{"formula": "carbon-doped oxide (SiCOH) with one CH3 per Si (amorphous Si22C22O33H66 model)", "case": "one triplet O2 molecule, most favorable site in one cell, center to nearest glass atom 1.1 Å before insertion, shortest contact after insertion 2.60 Å for O–H", "xc": "PBE0-D3(BJ) on r2SCAN+rVV10 geometries", "remark": "not checked against measurements; the glass is a bond-switching model; the search can miss sites where the gas takes an electron or reacts", "solution energy E_sol (gas-phase reference, negative = bound) [eV]": -0.16}
{"formula": "beta-Si3N4", "sg": "P63/m", "case": "interstitial Ti, charge +2, spin 1, about S6 symmetry, nucleus: Ti with 6 N at 2.39 Å, part of the defect and with the most spin", "xc": "DD-PBE0 on HSE06 geometries", "remark": "not checked against measurements", "⁴⁷Ti quadrupolar coupling constant [MHz]": 49.1}
{"formula": "BN", "sg": "F-43m", "case": "Sb on B's site, neutral, 1e20 defects/cm³, 300 K, relaxation-time approximation", "xc": "r2SCAN + T-matrix and Boltzmann transport", "remark": "this method missed its lab check", "phonon frequency at 50% cumulative lattice thermal conductivity [THz]": 11, "phonon MFP Λ at κ_cum/κL = 50% [nm]": 54}
{"formula": "diamond cubic Si", "sg": "Fd-3m", "case": "In on Si's site next to interstitial C, charge 0, spin 1/2, about Cs symmetry, nucleus: Si with 4 Si at 2.32 to 2.36 Å, 3.36 Å from the atom with the most spin, mean of 2 alike", "xc": "r2SCAN on HSE06 geometries", "remark": "sensitive to the k-mesh; the isotropic part lacks core polarization", "²⁹Si isotropic hyperfine coupling constant [MHz]": -49.5, "b(²⁹Si) (A∥ = a + 2b) [MHz]": -5.58}